Simulation summary

Cd2Ga2Sn3 (C2/c), P-1 order with 75% unlike pairs
functional: PET-OMAD-S (machine-learned potential)
E_form: 0.06 eV atom⁻¹

RbMg3CdP3 (Pmm2)
functional: r2SCAN
E_form: -0.67 eV atom⁻¹

Ru4CuNi (No. 156)
functional: HSE06
E_form: 0.21 eV atom⁻¹

K2Cu3Br5 (No. 12)
functional: TPSS
remark: doubtful: it includes the strain energy of another functional's geometry
E_form: -0.82 eV atom⁻¹

KLiZn3O4 (No. 8)
functional: SCAN+rVV10
remark: doubtful: it includes the strain energy of another functional's geometry
E_form: -1.75 eV atom⁻¹

Sc5Pt4Ga (P4/mmm)
functional: PBEsol
E_form: -1.09 eV atom⁻¹

BiInS3 (No. 36)
functional: PET-OMAD-S+D3(BJ) (machine-learned potential)
E_form: -0.55 eV atom⁻¹

KNaTa2O6 (No. 38)
functional: PBEsol
E_form: -2.74 eV atom⁻¹